HSE06 on r²SCAN geometries gives SiGe (F-43m) with N on 3.12% of the Ge sites (7.3×10²⁰ cm⁻³) (ordered alloy, periodic array of neutral dopants, at the undoped r2SCAN lattice, site symmetry 3m, no spin-orbit coupling) (remark: not checked against measurements) a theoretical band gap of the undoped host of 1.091 eV and a theoretical gap between the doped cell's filled and empty bands (at the sampled k-points) of 0.492 eV.

HSE06 on r²SCAN geometries gives silicon (space group Fd-3m) with a substitutional nitrogen concentration of 1.5×10²¹ atoms/cm³ (3.12 at.%) (periodically repeated neutral impurity with 3m point symmetry, at the pure host's r2SCAN lattice constants, SOC not included) (remark: not checked against measurements) a theoretical band gap of the undoped host of 1.142 eV.

TASK on r²SCAN geometries predicts that InAs (F-43m) with Bi on 6.25% of the As sites (1.1×10²¹ cm⁻³) (periodic array of neutral dopants, at the undoped r2SCAN+rVV10 lattice, no spin-orbit coupling) (remark: not checked against measurements) has a theoretical band gap of the undoped host of 0.654 eV and a theoretical gap between the doped cell's filled and empty bands (at the sampled k-points) of 0.559 eV.

HSE06 on r²SCAN geometries predicts that SiGe (F-43m) at a substitutional N doping level of 8.7×10²⁰ cm⁻³ (Ge-site dopant fraction x = 3.7%) (ordered alloy host, periodically repeated neutral impurities of 3m point symmetry, r2SCAN lattice of the dopant-free host, spin-orbit coupling not included) (remark: not checked against measurements) has a theoretical band gap of the undoped host of 1.100 eV.